Computed values

2H-NbSe2 (P63/mmc) by r2SCAN+rVV10 → density of states within about 0.2 eV of the Fermi level 0.926 states/eV per atom
HgCd3Se2Te2 (Cmm2) by PBEsol → bulk modulus 46 GPa
CuPt-ordered Ga2AsP (R3m) by PBEsol+D3(BJ) → theoretical band gap 0.93 eV; vs expt.: GaP0.5As0.5 (alloy, F-43m): band gap 2.05 eV
Cd2Zn2S3Se (Cmm2), +2.4% uniaxial strain along [010] by BEEF-vdW → volume 24.5 Å³/atom
Li2TlGaS4 (I-4) by r2SCAN+D4 → hole mass (harmonic mean over directions) 0.874 m_e
Ba2SrCl6 (P-62m), +3% shear strain between [1-100] and [0001] by r2SCAN+D3(BJ)-ATM → static permittivity 9.2
TiS (P63/mmc), -1.6% biaxial strain in the (10-10) plane by HISS → theoretical band gap 0.00 eV
LaAuS2O (P21) by r²SCAN → density 5.992 g/cm³, mean distance to the nearest neighbour 2.220 Å, lattice constant a 5.168 Å, lattice constant b 7.476 Å, lattice constant c 6.286 Å, β of the conventional cell 108.3 °
V7Re (I4/mmm) by PBEsol → volume 13.1 Å³/atom
MgPb4Te4Se (C2/m) by r²SCAN → volume 32.0 Å³/atom
InAlGaAs2P (Cm) by PBEsol → energy of formation -0.30 eV/atom
SiW (P4/nmm) by HSE06 → volume 13.9 Å³/atom
GeCd2Zn3O6 (R3) by LDA (remark: doubtful: it includes the strain energy of another functional's geometry) → energy of formation -1.47 eV/atom
Cs3AuCl2 (I4/mmm) by HSE06 → volume 46.0 Å³/atom
cubic aluminum arsenide, +0.75% biaxial strain parallel to (110) by HSE06 → theoretical band gap 2.04 eV; vs expt.: unstrained AlAs (F-43m): band gap 2.17 eV (indirect, approximate)
HgCd3SeTe3 (R3m) by N12 → energy of formation -0.33 eV/atom